tetragonal Ruddlesden-Popper Sr$_{3}$Hf$_{2}$O$_{7}$, [110] axis strained uniaxially by -1.2%; PBE; average transverse strain: 0.341 %
Co$_{2}$CS [Pmn2$_{1}$, #31], -1.5% biaxial strain in (010), no Poisson relaxation; PBE; density of electronic states g(E) within roughly 0.2 eV on either side of the Fermi level: 0.736 states/eV per atom; energy difference ΔE with respect to the unstrained lattice: 7.533 meV atom⁻¹; half-trace of the in-plane stress tensor (compression negative): -7.042 GPa
Zr3TiO8 [I-42m], +2% biaxial strain in the (001) plane; PBE; energy difference ΔE with respect to the unstrained lattice: 12.86 meV atom⁻¹; half-trace of the in-plane stress tensor (compression negative): 8.873 GPa
Nb2AsP [Imm2], -1% biaxial strain in the (001) plane; PET-OMAD-S (machine-learned potential); energy difference ΔE with respect to the unstrained lattice: 2.991 meV atom⁻¹; half-trace of the in-plane stress tensor (compression negative): -2.917 GPa
YScSi [I4/mmm, #139]; PBE; calculated E$_{gap}$: 0.0 eV
Hg2SSe [P3m1]; PET-OMat-S (machine-learned potential) (remark: without LO-TO splitting); highest phonon wavenumber at q = 0 (without LO–TO splitting): 223 cm⁻¹
Ta$_{2}$O$_{5}$ [Cmmm, #65], +0.8% biaxial strain parallel to (001); PBEsol (remark: without LO-TO splitting); highest phonon wavenumber at q = 0 (without LO–TO splitting): 814 cm⁻¹
VNbO$_{4}$ [Pc, #7]; PBEsol; density of electronic states g(E) within roughly 0.4 eV on either side of the Fermi level: 0.404 states/eV per atom; spin polarisation near the Fermi level: 68.87 %; highest spin moment of any atom: 1.621 μB
ordered Hf$_{0.25}$Ti$_{0.75}$O$_{2}$ [Cmmm, #65], -0.5% biaxial strain parallel to (001); GLLB-SC; calculated smallest valence-to-conduction band gap at the same k-point: 4.146 eV
Na$_{3}$Hg [Fm$\bar{3}$m, #225]; PBEsol; unit-cell parameter a: 7.586 Å; crystallographic density D$_{x}$: 4.102 g/cm^3; average nearest-neighbor distance ⟨d$_{NN}$⟩: 3.285 Å; minimum first-shell coordination distance d$_{min}$ of Na: 3.285 Å; maximum first-shell Na–neighbour separation r$_{max}$: 3.285 Å [lab value: Na3Hg (α, Na3As type, P63/mmc): density 3.56 g/cm³ (307 K, X-ray density from lattice parameters)]
K$_{2}$SbNbO$_{6}$ [P4/mmm, #123]; HSE06@PBE; calculated smallest valence-to-conduction band gap at the same k-point: 2.964 eV
RuCuAl$_{4}$ [P4/mmm, #123], +2% biaxial strain in (001), no Poisson relaxation; PBEsol; calculated E$_{gap}$: 0.0 eV